vdW-DF2 gives Li<sub>2</sub>CuS<sub>2</sub> (P-4m2) (P-4m2 site ordering, fraction of unlike pairs = 33%) a total energy with respect to the P-4m2 configuration with 67% unlike-atom pairs of 76.40 meV per atom.